1. K₃Cu₂Cl₉ (P3̄m1): DFT (r2SCAN) electron band mass 0.76 m_e
2. C₅H₉NO₆S (P1̄): r2SCAN+rVV10 electron band mass 6.90 m_e
3. Ba4SrMn2O9 (P321): r2SCAN+U electron band mass 22.00 m_e
4. Rb₂LiPbF₆ (R3̄m): DFT (r2SCAN) electron band mass 2.50 m_e
5. Ba₃LaRhO₆ (R3̄c): DFT (r2SCAN) electron band mass 2.00 m_e
6. Cs2MgF4 (I4/mmm): DFT (r2SCAN) electron band mass 0.48 m_e
7. LiAgCuF₆ (C2/c): DFT (r2SCAN) electron band mass 3.10 m_e
8. Tl₃Al₂(PO₄)₃ (Pnma): DFT (r2SCAN) electron band mass 0.83 m_e